Calculated properties

- ScSbTe (I4/mmm): r²SCAN+rVV10 magnitude of e²qQ/h at the Sb site 430 MHz, highest Sb NQR frequency 129 MHz, principal EFG component V<sub>zz</sub> at the Te site -4.13 ×10²¹ V/m², tellurium electric field gradient (EFG) asymmetry parameter 0.00
- Ba<sub>2</sub>NiPd (R3m): r²SCAN+rVV10 magnitude of e²qQ/h at the Pd site 101 MHz, highest Pd NQR frequency 30.3 MHz
- Cu3AsS4 (I-42m): r2SCAN magnitude of e²qQ/h at the S site 31.4 MHz, highest S NQR frequency 15.7 MHz
- Mg<sub>8</sub>GaAl<sub>2</sub> (Immm): r2SCAN magnitude of e²qQ/h at the Al site 1.80 MHz, highest Al NQR frequency 0.491 MHz
- La<sub>3</sub>Pd<sub>3</sub>Au<sub>2</sub> (P-62m): r2SCAN magnitude of e²qQ/h at the Pd site 331 MHz, highest Pd NQR frequency 94.2 MHz
- FrAs<sub>4</sub>O<sub>6</sub>Cl (P6/mmm): r²SCAN+rVV10 magnitude of e²qQ/h at the Cl site 0.051 MHz, highest Cl NQR frequency 0.025 MHz
- NiPt<sub>2</sub>Zn (Cmmm): r2SCAN magnitude of e²qQ/h at the Zn site 6.92 MHz, highest Zn NQR frequency 1.95 MHz
- SrIn<sub>2</sub>Al<sub>2</sub> (I4/mmm): r2SCAN magnitude of e²qQ/h at the In site 189 MHz, highest In NQR frequency 31.5 MHz, principal EFG component V<sub>zz</sub> at the Al site -1.38 ×10²¹ V/m², aluminum electric field gradient (EFG) asymmetry parameter 0.00, magnitude of e²qQ/h at the Al site 4.88 MHz, highest Al NQR frequency 1.46 MHz
- titanium monoxide (P-6m2): r²SCAN+U magnitude of e²qQ/h at the O site 0.447 MHz, highest O NQR frequency 0.134 MHz
- NaSrTaS4 (P21/m): r²SCAN+rVV10 magnitude of e²qQ/h at the Sr site 24.1 MHz, highest Sr NQR frequency 3.70 MHz, principal EFG component V<sub>zz</sub> at the Ta site 12.3 ×10²¹ V/m², tantalum electric field gradient (EFG) asymmetry parameter 0.73, magnitude of e²qQ/h at the Ta site 945 MHz, highest Ta NQR frequency 191 MHz
- C<sub>16</sub>H<sub>12</sub>MnN<sub>2</sub>O<sub>4</sub> (P-1): r²SCAN+rVV10 magnitude of e²qQ/h at the Mn site 12.4 MHz, highest Mn NQR frequency 3.37 MHz
- Ti2Nb2Mo3 (C2/m): r2SCAN magnitude of e²qQ/h at the Nb site 11.6 MHz, highest Nb NQR frequency 1.91 MHz